Calculated properties

LuMnFeO4 (space group R3m) / r2SCAN+U / volume per atom 12.6 Å³/atom
Mo3 S1 Se3 (space group R-3, no. 148) / r2SCAN+rVV10 / E_f -0.63 eV/atom
barium strontium niobium oxide (Ba2Sr2Nb2O9) (space group P-3m1, no. 164) / r2SCANh / magnetic moment 0.00 Bohr magnetons per atom
sodium plutonium fluoride (NaPuF4) (space group P3, no. 143) / r2SCAN / mass per unit volume 7.10 g/cm³ / energy above the convex hull of competing phases 12 meV atom⁻¹ / cohesive energy 5.07 eV/atom